DFT results

V$_2$NiCoSb$_4$ (P$\bar{3}$m1), (0001) in-plane biaxial strain of +0.75%
functional: PBEsol+DMFT
highest long-lived on-site d-electron moment in the paramagnetic (PM) phase: 0.756 Bohr magnetons
maximum instantaneous local moment of a d shell: 2.147 Bohr magnetons
QP mass enhancement: 1.580

Pt$_3$Pd$_5$W$_4$ (C2)
functional: PBEsol
average DOS within approximately ±0.4 eV of the Fermi level: 0.533 states/eV per atom

Ba$_3$As$_2$Sb (P$\bar{6}$2m), (10$\bar{1}$0) in-plane biaxial strain of -2.4%
functional: HSE06
computed E$_g$^dir: 1.129 eV
strain-induced change in total energy: 7.470 meV/atom
⟨σ$_∥$⟩ (tension positive): -1.267 GPa

Al$_2$In$_4$N$_3$P$_3$ (P3m1)
functional: WC
average DOS within approximately ±0.4 eV of the Fermi level: 0.079 states/eV per atom

YIn$_3$Sc$_2$P$_6$ (P3m1)
functional: HSE06
average DOS within approximately ±0.4 eV of the Fermi level: 0.119 states/eV per atom

Ni$_9$Y$_2$Mg (R3m), (10$\bar{1}$0) in-plane biaxial strain of +1.5%
functional: SevenNet-0 (machine-learned potential)
strain-induced change in total energy: 3.908 meV/atom
⟨σ$_∥$⟩ (tension positive): 2.943 GPa

SnSb$_2$O$_6$ (C2/c), (001) in-plane biaxial strain of -0.8%
functional: r2SCAN
lattice parameter a: 17.06 angstrom
lattice constant b: 4.813 angstrom
cell parameter along the c axis: 5.547 angstrom
crystallographic density D$_x$: 6.684 g/cm³
mean distance to the closest neighbouring atom: 1.973 angstrom
minimum first-shell coordination distance d$_{min}$ of O: 1.902 angstrom

Pd$_3$Co (P4/nmm), lattice fixed to that of CoNi$_3$
functional: PBEsol
transverse wave speed c$_T$ in a polycrystalline solid: 3.534 km s⁻¹
Debye temperature from elastic constants: 544.1 K

Cs2TcFCl5 (I4mm)
functional: SevenNet-0 (machine-learned potential)
remark: without LO-TO splitting
highest phonon wavenumber at q = 0 (without LO–TO splitting): 478 cm-1

GaW$_3$C$_2$ (P6$_3$/mmc)
functional: PBEsol
elastic stiffness constant C$_{33}$: 378.8 GPa
elastic stiffness constant C$_{44}$: 128.4 GPa
Poisson's ratio (Voigt–Reuss–Hill average): 0.310
polycrystalline P-wave velocity: 5.304 km s⁻¹
transverse wave speed c$_T$ in a polycrystalline solid: 2.781 km s⁻¹
Debye temperature from elastic constants: 402.0 K

Pt$_2$TiS$_4$Te$_2$ (C2/m)
functional: rev-vdW-DF2
average volume per atom: 22 A^3/atom

Sn$_2$CdNa$_6$ (C2/m), under an applied pressure of 4 GPa
functional: r2SCAN
average DOS within approximately ±0.2 eV of the Fermi level: 0.099 states/eV per atom